DFT results

orthorhombic boron arsenide in Fmm2 by DFT-PBE (remark: doubtful: the gap is so narrow that the bands may be crossed or inverted) -> calculated electronic band gap 0.10 eV; vs experiment: BAs (F-43m): band gap = 1.8 eV (approximate value)